Calculations on Ti (space group Fm-3m) with GGA-PBE yield a Fermi-level density of states of 1.648 states/eV per atom and a mean carrier speed at the Fermi energy of 3.596 10⁵ m/s.

With GGA-PBEsol, we obtain for ScInN2 (space group C2/m, #12) a shortest Sc nearest-neighbour distance of 2.225 Å and a maximum first-shell bond length around scandium of 2.281 Å.